Simulation summary

formula & system & method & binding energy (positive if they attract) (Sc_Hf(0) + Sr_Hf(0) → Sc_Hf–Sr_Hf(0)) [eV] & binding energy (positive if they attract) (Sc_Hf(-1) + Sr_Hf(0) → Sc_Hf–Sr_Hf(-1)) [eV] & binding energy (positive if they attract) (Sc_Hf(-1) + Sr_Hf(-2) → Sc_Hf–Sr_Hf(-3)) [eV] \\
\hline
ferroelectric orthorhombic HfO₂ & Sc atom occupying a Hf lattice site complexed with a Sr atom occupying a Hf lattice site & PBE0 & 0.68 & 0.58 & -0.29 \\